Simulation summary

formula  symmetry  case  functional  remark  W–Se nearest-neighbour bond length for charge 0 [Å]  W dopant offset from the lattice site at q = 0 [Å]  W–Se nearest-neighbour bond length for charge -1 [Å]  W dopant offset from the lattice site at q = -1 [Å]
tetragonal ordered Mg<sub>0.5</sub>Zn<sub>0.5</sub>Se  P-4m2  W<sub>Mg</sub> center, alloy with ordered site occupancies  r2SCAN+rVV10  this charge state isn't settled  2.50  0.17  2.51  0.54